Computed values

crystal & symmetry & case & theory & calculated bandgap [eV] \\
\hline
AlSiS & R-3m & +0.75% biaxial strain in the (0001) plane & DD-PBE0 & 1.77 \\
Ge3S2SeTe3 & #146 & at the lattice parameters of Hf3S2SeTe3 & HISS & 0.00 \\
YTl2BiS4 & #10 & - & r²SCAN & 1.10 \\
Ga5C3N & #186 & at the lattice parameters of Al5C3N & HSE & 1.50 \\